| formula | symmetry | measured | functional | energy of formation [eV per atom] |
|---|---|---|---|---|
| RuOsGe3 | Pbcn | - | r²SCAN+rVV10 | -0.21 |
| HfIr | Cmcm | HfIr (phase not stated): formation enthalpy = -196.1 kJ/mol (crystal structure not reported) | r²SCAN | -1.00 |
| KSnO2F | P4/mmm | - | r²SCAN | -2.12 |
| Hg3OCl | P-1 | - | r²SCAN+rVV10 | -0.42 |